Simulation summary

Within r2SCAN meta-GGA, Zn4STe3 (space group R3m) is found to have an E_form of -0.61 eV per atom.

monoclinic Mn3Pt5 (space group P2/m) (-0.5% biaxial strain in the (001) plane) was studied in DFT (PBEsol), where its largest Mn–ligand distance in the first coordination shell equals 2.783 angstrom and its ε⊥ (normal to the (001) plane) equals 0.379 %.